Relaxed structures from a DFT study of the reaction AsH3(g) → AsH2* + H* (dissociative adsorption; AsH2 goes to the Ga atom and H to the Sb atom) at two bonded surface atoms (bare Ga and bare Sb) on clean GaSb(110)

They can include metastable forms and reference structures, such as a clean host or a free molecule. Learned potentials proposed many of the starting structures, and made any amorphous part.

A slab (AsGa30H15Sb30), relaxed in r2SCAN+rVV10 with the first 24 atoms held:
76
Lattice="12.9505 0 0 0 12.2098 0 0 0 25" pbc="T T F"
H 2.158 3.586 6
H 6.475 3.586 6
H 10.792 3.586 6
H 2.158 9.691 6
H 6.475 9.691 6
H 10.792 9.691 6
H 0 0.906 6.122
H 4.317 0.906 6.122
H 8.634 0.906 6.122
H 0 7.011 6.122
H 4.317 7.011 6.122
H 8.634 7.011 6.122
Ga 0 0 7.404
Ga 4.317 0 7.404
Ga 8.634 0 7.404
Sb 2.158 4.579 7.404
Sb 6.475 4.579 7.404
Sb 10.792 4.579 7.404
Ga 0 6.105 7.404
Ga 4.317 6.105 7.404
Ga 8.634 6.105 7.404
Sb 2.158 10.684 7.404
Sb 6.475 10.684 7.404
Sb 10.792 10.684 7.404
Ga 2.159 2.975 9.521
Ga 6.475 2.974 9.52
Ga 10.791 2.975 9.521
Ga 2.155 9.076 9.517
Ga 6.475 9.075 9.516
Ga 10.795 9.076 9.517
Sb 0 1.449 9.574
Sb 4.317 1.447 9.574
Sb 8.633 1.447 9.574
Sb 0 7.547 9.577
Sb 4.315 7.553 9.575
Sb 8.635 7.553 9.575
Sb 2.159 4.481 11.709
Sb 6.475 4.484 11.707
Sb 10.79 4.481 11.709
Ga 0 6.013 11.709
Ga 4.315 6.016 11.705
Ga 8.634 6.016 11.706
Sb 2.156 10.582 11.707
Sb 6.475 10.575 11.707
Sb 10.794 10.582 11.707
Ga 0 12.12 11.704
Ga 4.318 12.109 11.697
Ga 8.632 12.108 11.697
Sb 0 1.484 13.839
Sb 4.317 1.461 13.834
Sb 8.634 1.461 13.834
Ga 2.169 3.012 13.935
Ga 6.476 2.997 13.922
Ga 10.781 3.012 13.935
Sb 0 7.542 13.854
Sb 4.312 7.563 13.859
Sb 8.639 7.563 13.861
Ga 2.144 9.098 13.926
Ga 6.475 9.098 13.931
Ga 10.807 9.098 13.925
Ga 4.315 5.557 15.539
Ga 8.635 5.557 15.539
Ga 0 11.697 15.514
Ga 4.332 11.682 15.519
Ga 8.619 11.682 15.52
Ga -0.001 5.696 15.725
Sb 2.163 4.26 16.279
Sb 6.475 4.262 16.277
Sb 10.787 4.259 16.278
Sb 2.16 10.408 16.262
Sb 6.475 10.376 16.286
Sb 10.792 10.407 16.261
As 12.945 7.063 17.956
H 1.126 7.972 18.354
H 11.801 7.956 18.355
H 0.002 6.163 19.163

A slab (AsGa30H15Sb30), relaxed in r2SCAN+rVV10 with the first 24 atoms held:
76
Lattice="12.9505 0 0 0 12.2098 0 0 0 25" pbc="T T F"
H 2.158 3.586 6
H 6.475 3.586 6
H 10.792 3.586 6
H 2.158 9.691 6
H 6.475 9.691 6
H 10.792 9.691 6
H 0 0.906 6.122
H 4.317 0.906 6.122
H 8.634 0.906 6.122
H 0 7.011 6.122
H 4.317 7.011 6.122
H 8.634 7.011 6.122
Ga 0 0 7.404
Ga 4.317 0 7.404
Ga 8.634 0 7.404
Sb 2.158 4.579 7.404
Sb 6.475 4.579 7.404
Sb 10.792 4.579 7.404
Ga 0 6.105 7.404
Ga 4.317 6.105 7.404
Ga 8.634 6.105 7.404
Sb 2.158 10.684 7.404
Sb 6.475 10.684 7.404
Sb 10.792 10.684 7.404
Ga 2.159 2.974 9.52
Ga 6.476 2.974 9.519
Ga 10.791 2.974 9.521
Ga 2.154 9.076 9.516
Ga 6.476 9.074 9.516
Ga 10.795 9.075 9.517
Sb 0 1.449 9.574
Sb 4.318 1.448 9.573
Sb 8.634 1.447 9.574
Sb -0.001 7.547 9.576
Sb 4.316 7.553 9.575
Sb 8.635 7.552 9.575
Sb 2.159 4.48 11.709
Sb 6.473 4.482 11.708
Sb 10.79 4.48 11.711
Ga 4.314 6.015 11.705
Ga 8.633 6.014 11.707
Ga 12.949 6.011 11.706
Sb 2.157 10.585 11.703
Sb 6.478 10.576 11.707
Sb 10.795 10.58 11.708
Ga 4.321 12.109 11.695
Ga 8.635 12.111 11.7
Ga 12.949 12.121 11.704
Sb 4.315 1.453 13.836
Sb 8.636 1.468 13.836
Sb 12.947 1.482 13.841
Sb 0.004 7.543 13.848
Ga 2.169 3.004 13.931
Ga 6.472 2.995 13.923
Ga 10.785 3.022 13.946
Sb 4.312 7.563 13.859
Sb 8.639 7.564 13.859
Ga 2.144 9.099 13.918
Ga 6.475 9.098 13.93
Ga 10.809 9.096 13.927
Ga 4.32 5.555 15.537
Ga 8.642 5.56 15.541
Ga 4.319 11.672 15.523
Ga 8.607 11.687 15.518
Ga 12.939 11.694 15.515
Ga 0.021 5.707 15.727
Sb 2.171 4.25 16.273
Sb 6.481 4.264 16.275
Sb 10.801 4.28 16.288
Sb 2.144 10.394 16.262
Sb 6.469 10.375 16.284
Sb 10.777 10.409 16.261
As 0.143 7.112 17.946
H 12.302 8.364 18.218
H 1.473 7.571 18.473
H 12.659 6.316 19.148

A slab (AsGa30H15Sb30), relaxed in r2SCAN+rVV10 with the first 24 atoms held:
76
Lattice="12.9505 0 0 0 12.2098 0 0 0 25" pbc="T T F"
H 2.158 3.586 6
H 6.475 3.586 6
H 10.792 3.586 6
H 2.158 9.691 6
H 6.475 9.691 6
H 10.792 9.691 6
H 0 0.906 6.122
H 4.317 0.906 6.122
H 8.634 0.906 6.122
H 0 7.011 6.122
H 4.317 7.011 6.122
H 8.634 7.011 6.122
Ga 0 0 7.404
Ga 4.317 0 7.404
Ga 8.634 0 7.404
Sb 2.158 4.579 7.404
Sb 6.475 4.579 7.404
Sb 10.792 4.579 7.404
Ga 0 6.105 7.404
Ga 4.317 6.105 7.404
Ga 8.634 6.105 7.404
Sb 2.158 10.684 7.404
Sb 6.475 10.684 7.404
Sb 10.792 10.684 7.404
Ga 2.158 2.973 9.521
Ga 6.476 2.973 9.519
Ga 10.792 2.974 9.52
Ga 2.159 9.078 9.519
Ga 6.474 9.078 9.52
Ga 10.793 9.077 9.518
Sb 0 1.447 9.575
Sb 4.316 1.448 9.574
Sb 8.634 1.447 9.574
Sb 0 7.552 9.574
Sb 4.317 7.552 9.572
Sb 8.633 7.553 9.575
Sb 2.157 4.478 11.711
Sb 6.477 4.476 11.708
Sb 10.791 4.481 11.709
Ga 0 6.013 11.704
Ga 4.317 6.007 11.694
Ga 8.632 6.014 11.705
Sb 2.159 10.583 11.71
Sb 6.475 10.585 11.709
Sb 10.794 10.581 11.708
Ga 0.001 12.117 11.704
Ga 4.315 12.119 11.705
Ga 8.636 12.113 11.699
Sb 0.002 1.465 13.847
Sb 4.313 1.471 13.846
Sb 8.635 1.458 13.842
Sb 4.319 7.56 13.831
Ga 2.154 3.015 13.946
Ga 6.48 2.999 13.932
Ga 10.791 3.001 13.931
Sb 0.001 7.566 13.852
Sb 8.631 7.565 13.855
Ga 2.163 9.102 13.933
Ga 6.47 9.106 13.933
Ga 10.791 9.105 13.933
Ga 0 5.569 15.537
Ga 8.634 5.563 15.537
Ga 4.31 11.681 15.525
Ga 8.639 11.674 15.527
Ga 12.944 11.674 15.524
Ga 4.325 5.611 15.582
Sb 2.16 4.287 16.292
Sb 6.481 4.26 16.276
Sb 10.794 4.271 16.284
Sb 2.155 10.386 16.279
Sb 6.471 10.395 16.278
Sb 10.792 10.377 16.286
H 4.707 7.252 17.032
As 4.925 7.341 18.552
H 3.727 8.268 18.683
H 4.059 6.114 18.795
